rVV10 gives ScB3As4 (space group Imm2) (at 3 GPa) a D(E) averaged from about 0.2 eV below to about 0.2 eV above E_F of 0.546 states/eV per atom.